Q: What does r²SCAN give for a Sn dopant on a Se site (site 4 of 4) in 6R-tantalum(IV) selenide (6.25% Sn substitution) (remark: doubtful: the cells may differ in a second way, such as a distortion that only some of them made, so their differences needn't come from the stated change)?
A: The D(E) averaged from about 0.4 eV below to about 0.4 eV above E$_{F}$ is 0.506 states/eV per atom.

Task: estimate the optB88-vdW result for a neutral Si vacancy defect (5-fold site) in ordered BaAl$_{2}$Si$_{1.5}$Ge$_{0.5}$ (space group P$\bar{4}$m2) (supercell size: 30 atoms).
Answer: D(E) averaged from about 0.4 eV below to about 0.4 eV above E$_{F}$ 0.368 states/eV per atom